DFT results

Calculations on the (001) surface of Ti3Ga2N (P4132) (5.1 Å film) with DFT-PBEsol yield a specific surface energy of 2.29 J m⁻².

With r2SCAN+SOC, we obtain for a neutral vacancy on the Mg sublattice (V_Mg) in MgLa7 (Fm-3m) (32-atom cell) a density of states within about 0.4 eV of the Fermi energy of 1.381 states/eV per atom.

Calculations on pyrite-type SiN2(001) surface (8.9 Å film) with HSEsol yield a freestanding-film absorptance A(589 nm) of 0.000 % and a freestanding-film absorptance A(193 nm) of 3.107 %.

Calculations on V4W3(001) surface (I4/mmm) (10.6 Å film) with DFT-r2SCAN yield a specific surface energy of 4.01 J m⁻².

With DFT-PBEsol, we obtain for a (001) thin film of Fe5Co6Al (about 12 Å thick ({110} on the underlying cubic axes), with Cu for the outermost Co) a density of states within about 0.2 eV of the Fermi energy of 0.837 states/eV per atom, a spin polarization ratio near the Fermi energy of -58.25 % and a maximum site-projected spin moment of 2.747 μ_B.

Calculations on BaAg2HfSe4(001) surface (I222) (12.8 Å film) with DFT-HSE06 yield a calculated direct band gap of 2.133 eV.

With rVV10, we obtain for Li2PdBr6 (P-31m) a Hill shear modulus of 5.69 GPa, a VRH-averaged elastic modulus E of 15.44 GPa, an elastic modulus C11 of 41.74 GPa, an elastic modulus C12 of 12.10 GPa and an elastic modulus C13 of 7.95 GPa.

Calculations on a neutral native Pd interstitial (Pd_i) in SrPd3Au2 (P6/mmm) (36-atom cell) with DFT-PBEsol yield a density of states within about 0.4 eV of the Fermi energy of 0.604 states/eV per atom.

With HSEsol, we obtain for SnSeTe(010) surface (Pnma) (8.1 Å film) a calculated band gap of 0.84 eV.

With SevenNet-l3i5 (machine-learned potential), we obtain for MgCdSSe(010) surface (Pm) (10.4 Å film) a specific surface energy of 0.41 J m⁻².

With DFT-PBEsol, we obtain for Pt5NiAl9 (P3m1) a density of states within about 0.4 eV of the Fermi energy of 0.205 states/eV per atom.

Calculations on the (311) surface of CaF2 (Fm-3m) (9.8 Å film) with PET-OMat-S+D3(BJ) (machine-learned potential) yield a specific surface energy of 1.11 J m⁻². When CaF2 (Fm-3m) is measured, the surface energy is 0.45 J/m² (experimental).

Calculations on SrTaF7(010) surface (P21/m) (3.6 Å film) with DFT-PBEsol yield a calculated band gap of 6.01 eV.

With DFT-HSE06, we obtain for FePt2(001) surface (I4/mmm) (17.0 Å film) a density of states within about 0.2 eV of the Fermi energy of 0.405 states/eV per atom, a spin polarization ratio near the Fermi energy of -31.89 % and a maximum site-projected spin moment of 3.534 μ_B.

With r2SCAN+SOC, we obtain for Nb14WRh (Cmmm) a density of states within about 0.4 eV of the Fermi energy of 1.040 states/eV per atom.

With optB88-vdW, we obtain for a 2D sheet of HfSbSe4 (C2/m) (1 layer) an E_form of -0.66 eV atom⁻¹.